First-principles data

compound & symmetry & method & result \\
\hline
Nb₇TaLi₈O₂₄ & R3 & hybrid DFT (HSE06) & computed energy gap including spin-orbit interaction 4.99 eV \\
Zn₁₅HgSi₈O₃₂ & P1 & r2SCANh & computed energy gap including spin-orbit interaction 3.92 eV; mass per unit volume 4.54 g/cm³; energy above the convex hull of competing phases 25 meV per atom \\